First-principles data

r²SCAN run on Cu7Ag (Pmmm) finished: density of states at the Fermi level = 0.28 per eV per atom
r²SCAN run on CePd2Sn4 (Cmcm, #63) finished: density of states at the Fermi level = 0.42 per eV per atom
r²SCAN run on Sr2PdAl2 (C2/c, #15) finished: density of states at the Fermi level = 0.48 per eV per atom
r²SCAN run on Sr3Mg7Au4 (C2/m, #12) finished: density of states at the Fermi level = 0.53 per eV per atom
r²SCAN run on Sc4Ni3Cu2 (C2/m, #12) finished: density of states at the Fermi level = 0.70 per eV per atom
r²SCAN run on CuZn2Ga8 (P4/mmm, #123) finished: density of states at the Fermi level = 0.34 per eV per atom
r²SCAN run on Pd12Cu6Bi (R-3, #148) finished: density of states at the Fermi level = 0.62 per eV per atom
r²SCAN run on MgCu7 (Fm-3m) finished: density of states at the Fermi level = 0.31 per eV per atom
r²SCAN run on Gd2FeCo2 (Immm, #71) finished: density of states at the Fermi level = 0.71 per eV per atom
r²SCAN run on CuSb (P63/mmc, #194) finished: density of states at the Fermi level = 0.44 per eV per atom
r²SCAN run on Pd5BiTe (P4/mmm) finished: density of states at the Fermi level = 0.64 per eV per atom
r²SCAN+rVV10 run on Ba4AsSe3 (I4/mmm, #139) finished: density of states at the Fermi level = 0.27 per eV per atom
r²SCAN+rVV10 run on 1T-NbTe2 (P-3m1) finished: density of states at the Fermi level = 0.57 per eV per atom
r²SCAN run on Hf2Pd2Au2InAl (P-4m2, #115) finished: density of states at the Fermi level = 0.41 per eV per atom
r²SCAN run on MgTi4GaN2 (P-6m2, #187) finished: density of states at the Fermi level = 0.55 per eV per atom
r²SCAN run on Au3Ga (Imm2) finished: density of states at the Fermi level = 0.30 per eV per atom